compound  symmetry  case  functional  remark  result
Ba₂MgPuO₆  No. 225  -  r2SCAN meta-GGA  -  calculated band gap with spin-orbit coupling 1.11 eV
Na3Pm2BiSe6  C2/m  -  HSE06 hybrid DFT  4f levels left out  calculated band gap with spin-orbit coupling 2.62 eV; calculated least direct gap with spin-orbit coupling 2.71 eV
Tl3La2HoTe6  C2/m  -  HSE06 hybrid DFT  4f levels left out  calculated band gap with spin-orbit coupling 1.09 eV; calculated least direct gap with spin-orbit coupling 1.67 eV
La4SnSi3  Cm  -  r2SCAN meta-GGA  -  calculated band gap with spin-orbit coupling 0.00 eV
Rb3Y3PuS8  R-3m  -  r²SCAN+rVV10  -  calculated band gap with spin-orbit coupling 0.65 eV
Na₃Ho₂BiO₆  No. 12  -  r2SCAN meta-GGA  4f levels left out  calculated band gap with spin-orbit coupling 3.33 eV; calculated least direct gap with spin-orbit coupling 3.36 eV
K₃TmBi₂S₆  No. 12  -  r²SCAN+rVV10  4f levels left out  calculated band gap with spin-orbit coupling 1.83 eV; calculated least direct gap with spin-orbit coupling 1.85 eV
Li4MnIrO6  C2  -  r²SCAN+U  -  calculated band gap with spin-orbit coupling 0.51 eV
Cu₆SnWS₈  No. 216  -  GW (G0W0 from r²SCAN)  -  calculated band gap with spin-orbit coupling 1.53 eV
PbTm2Se4  Pnma  -  r²SCAN+rVV10  4f levels left out  calculated band gap with spin-orbit coupling 1.74 eV; calculated least direct gap with spin-orbit coupling 1.93 eV
Cs₂Np₂ZrSe₆  No. 12  -  r²SCAN+rVV10  -  calculated band gap with spin-orbit coupling 0.25 eV
CsNpTe2  P63/mmc  -  r²SCAN+rVV10  -  calculated band gap with spin-orbit coupling 0.35 eV
Tl₃La₂PmS₆  No. 12  -  HSE06 hybrid DFT  4f levels left out  calculated band gap with spin-orbit coupling 2.42 eV; calculated least direct gap with spin-orbit coupling 2.68 eV
CdSn(As₀.₃₇₅P₀.₆₂₅)₂  No. 122  disordered solid solution  HSE06 hybrid DFT  -  calculated band gap with spin-orbit coupling 0.80 eV